Simulation summary

SnSiO4 [I41/amd], (110) surface, 7.0 Å film | PBE | mean nearest-neighbor separation: 1.742 Å | slab thickness between the outermost nuclei: 6.636 Å | minimum distance between any two atoms: 1.644 Å
BiTlCl4 [Cmmm], (010) facet, t_film = 5.1 Å | PBEsol | mean nearest-neighbor separation: 2.769 Å | slab thickness between the outermost nuclei: 3.614 Å | minimum distance between any two atoms: 2.693 Å
ferroelectric TaLiO3 [R3c], (11-20) facet, t_film = 7.7 Å | PBEsol | mean nearest-neighbor separation: 1.895 Å | slab thickness between the outermost nuclei: 7.636 Å
Nb2CN [R-3m], (11-20) facet, t_film = 9.5 Å | PBE | mean nearest-neighbor separation: 2.109 Å | slab thickness between the outermost nuclei: 7.880 Å | minimum distance between any two atoms: 2.054 Å
BaSeS [Cc], (010) facet, t_film = 7.2 Å | PBEsol | mean nearest-neighbor separation: 2.557 Å | slab thickness between the outermost nuclei: 5.659 Å | minimum distance between any two atoms: 2.238 Å
ZnBeO2 [I-42d], (110) facet, t_film = 9.1 Å | PBE | mean nearest-neighbor separation: 1.697 Å | slab thickness between the outermost nuclei: 7.923 Å | minimum distance between any two atoms: 1.534 Å
C2Si [P3m1], (11-20) facet, t_film = 4.4 Å | PBE | mean nearest-neighbor separation: 1.646 Å | slab thickness between the outermost nuclei: 3.264 Å | minimum distance between any two atoms: 1.410 Å
HfNbCN [R3m], (11-20) surface, 6.3 Å film | PBEsol | mean nearest-neighbor separation: 2.111 Å | slab thickness between the outermost nuclei: 4.761 Å | minimum distance between any two atoms: 2.063 Å
HfTaSi4 [Pmma], (100) surface, 7.2 Å film | LDA | mean nearest-neighbor separation: 2.479 Å | slab thickness between the outermost nuclei: 5.713 Å | minimum distance between any two atoms: 2.342 Å
Ga6MnLa2 [Fm-3m], (111) facet, t_film = 5.1 Å | PBEsol | mean nearest-neighbor separation: 2.613 Å | slab thickness between the outermost nuclei: 3.210 Å | minimum distance between any two atoms: 2.452 Å
GaIn2As2Sb [Cm], (010) facet, t_film = 8.6 Å | r2SCAN | mean nearest-neighbor separation: 2.548 Å | slab thickness between the outermost nuclei: 7.349 Å | minimum distance between any two atoms: 2.424 Å
NiFeBeSi, (110) surface slab, approximately 8 Å thick, with Zn on the outermost Be sites | PBEsol | mean nearest-neighbor separation: 2.296 Å | vertical height h between the lowest and highest atoms: 6.850 Å | substituent–host NN distance in the slab: 2.429 Å
WNbO4, (100) surface slab, ~10 Å thick ({110} of the parent tetragonal lattice), outermost O replaced by S | PBEsol | mean nearest-neighbor separation: 2.036 Å | vertical height h between the lowest and highest atoms: 11.26 Å | substituent–host NN distance in the slab: 2.442 Å
MoSiC2 [R3m], (11-20) surface, 4.7 Å film | PBE | mean nearest-neighbor separation: 1.880 Å | slab thickness between the outermost nuclei: 3.309 Å | minimum distance between any two atoms: 1.822 Å
Si3C, (11-20) surface slab, approximately 8 Å thick, with Sn on the outermost Si sites | PBEsol | mean nearest-neighbor separation: 2.021 Å | vertical height h between the lowest and highest atoms: 8.708 Å | substituent–host NN distance in the slab: 2.655 Å
aragonite-type SrCO3, (001) facet, t_film = 16.8 Å | PBEsol | mean nearest-neighbor separation: 1.540 Å | slab thickness between the outermost nuclei: 15.43 Å | minimum distance between any two atoms: 1.282 Å